DFT results

Compound; Symmetry; Method; Remark; ΔE_mix vs. P3m1 GeGaSbSe and P3m1 GeGaSbS [meV atom⁻¹]
Ge3Ga3Sb3SeS2; P31m; PBEsol+D3(BJ); doubtful: it relaxed to a cell whose proportions differ from the given one's by over 8%; -0.893